| formula | space group | system | functional | result |
|---|---|---|---|---|
| ScAgCd2 | Fm-3m | -0.8% biaxial strain in the (111) plane | SevenNet-l3i5 (machine-learned potential) | strain energy 0.911 meV per atom; direction-averaged in-plane stress σ_ip (positive for tension) -0.905 GPa |
| cubic BP | - | [001]–[110] shear strain: +1.5% | r²SCAN | strain energy 1.629 meV per atom; shearing stress 2.989 GPa |
| Rh | No. 194 | +1% biaxial strain parallel to (0001) | MEAM (force field) | strain energy 4.959 meV per atom; direction-averaged in-plane stress σ_ip (positive for tension) 5.646 GPa |
| GaBP2 | No. 156 | -1.5% biaxial strain parallel to (0001) | r²SCAN | strain energy 6.102 meV per atom; direction-averaged in-plane stress σ_ip (positive for tension) -4.241 GPa |